With r2SCAN ΔSCF on r2SCAN+rVV10 geometries, we obtain for a surface Co atom (bonded to 9 Co, and to B and Cl of the adsorbate; 0.1 Å above the adsorbate-free surface's top heavy atom; one of 3 alike) beside the adsorbed product of the step BCl3 → BCl2* + Cl* on Co(0001) (clean surface) (coverage 1.19 per nm²) (remark: its lab check passed, but had no case like this; its calibration, in a metal, may not carry over; the product may have lower forms; about the mean of a spin-split line) a BE(Co 2p3/2) relative to the Fermi edge with single-line experimental calibration of 778.39 eV.